Calculated properties

compound	symmetry	method	splitting of the top two valence bands [eV]
Sr2InGaO5	#36	DFT (r2SCAN)	0.12